Computed values

Within MACE-MPA-0+D3(BJ) (machine-learned potential), a Ta_{Zr} center in ZrGeSSe3 [#36] (1 out of 6) is found to have a substitution energy of 1.6 eV.